Computed values

r²SCAN gives antiperovskite Sr3PbO ((110) plane strained biaxially by +2%, remaining dimensions unchanged) a lowest optical phonon at the zone centre (negative if imaginary) of 56.98 cm⁻¹.
GGA-PBEsol predicts that Mg3ZnSe4 (#38) has a lowest optical phonon at the zone centre (negative if imaginary) of 22.01 cm⁻¹, a mean electronic relative permittivity of 5.073 and a long-wavelength refractive index (mean over directions) of 2.252.
r2SCAN+rVV10 gives TlNbOBr4 (#5) (pressurized to 3 GPa) a lowest optical phonon at the zone centre (negative if imaginary) of 36.71 cm⁻¹.
r2SCAN+D3(BJ) gives HfSn2S6 (#148) (pressurized to 2 GPa) a lowest optical phonon at the zone centre (negative if imaginary) of 36.07 cm⁻¹.
MACE-MPA-0 (machine-learned potential) predicts that TiV2Cr (P4/mmm) has a lowest optical phonon at the zone centre (negative if imaginary) of 105.6 cm⁻¹.
MACE-MPA-0+D3(BJ) (machine-learned potential) predicts that BaSr2Hf3O9 (#123) has a lowest optical phonon at the zone centre (negative if imaginary) of 19.59 cm⁻¹.
GGA-PBEsol predicts that CaY2SnO6 (#146) (under biaxial strain of +1.5% in the (10-10) plane) has a lowest optical phonon at the zone centre (negative if imaginary) of 143.5 cm⁻¹.
GGA-PBEsol predicts that ZnHg4Se2Te3 (I-4m2) has a lowest optical phonon at the zone centre (negative if imaginary) of 16.45 cm⁻¹.
PET-OMat-S (machine-learned potential) gives CaYPt2 (#123) (+1.5% [001] uniaxial strain) a lowest optical phonon at the zone centre (negative if imaginary) of 66.59 cm⁻¹.
PET-OMat-S (machine-learned potential) predicts that Ga3AlP3Sb (#160) has a lowest optical phonon at the zone centre (negative if imaginary) of 46.46 cm⁻¹.
MACE-MPA-0 (machine-learned potential) gives MgPbCdZnTe4 (#10) (same cell size and shape as MgPbCdSnTe4) a lowest optical phonon at the zone centre (negative if imaginary) of -92.94 cm⁻¹.
BEEF-vdW predicts that Ag4Cd2InGa (Cmmm) has a lowest optical phonon at the zone centre (negative if imaginary) of 23.16 cm⁻¹.